bilayer ZrTe2 by r2SCAN+rVV10 → kn 57.5 GPa/nm, tangential stiffness 21.6 GPa/nm, vertical separation Δz from the lower layer's top atom to the upper layer's bottom atom 3.214 Å
film of cubic YH2 (110) on anti-K2NiF4-type Ca4Bi2O (001) by r2SCAN+rVV10 with HSE06 band edges (remark: this method failed a lab check: a barrier's change between two metals on one substrate) → electron injection barrier 0.57 eV, hole injection barrier 0.35 eV
scandium substitution for molybdenum at the MoSi2(110)/Si(001) interface, incorporated dose: 1.12x10^14 at/cm2 by HSE06 (remark: another sort of site lies lower; a nearly equal site gives another shift; an idealized interface; the same calculation in r2SCAN failed its lab check) → n-type Schottky barrier height 0.65 eV, φB,p 0.50 eV
interface between Pd (111) and tetragonal zirconia-type HfO2 (101) by r2SCAN+rVV10 (remark: this method failed a lab check: a work of adhesion's change between two substrates) → work of interfacial separation per unit area 1.33 J/m2, min(W_sep, 2γ_metal) 1.33 J/m2, contact angle 107 °